Simulation summary

Q: What does HSE06 on r2SCAN geometries give for a Ga atom (with a share of the trapped electrons; neighbours O at 1.91, 1.91 and 2.05 Å; nearest metal Ga at 2.47 Å; 2.55 Å from the defect) at interstitial H (charge -1; as a hydroxyl; nearest metals Ga at 2.3 Å, Zn at 2.4 Å, Ga at 2.6 Å, Ga at 3.1 Å and Zn at 3.2 Å) in amorphous Ga-Zn mixed oxide with a molar Ga-to-Zn ratio of 5:1 (remark: such values missed their lab check; a learned potential made the glass; metals trap two of the electrons)?
A: The ⁷¹Ga QCC (C_Q) is -32.9 MHz and the ηQ is 0.38.

Task: estimate the HSE06 on r2SCAN geometries result for a Ga atom (bonded to 4 O; 3.44 Å from the defect) at interstitial H (charge -1; as a hydroxyl; nearest metals Ga at 2.6 Å, In at 2.7 Å, Ga at 2.8 Å, Ga at 3.1 Å and Ga at 3.2 Å) in amorphous In-Ga mixed oxide with a molar In-to-Ga ratio of 1:5 (remark: such values missed their lab check; a learned potential made the glass; metals trap two of the electrons, and in HSE06 such forms are almost never as stable as charge +1; includes a lasting rearrangement of the glass; the sign means little, as η is near 1).
Answer: ⁷¹Ga QCC (C_Q) -12.5 MHz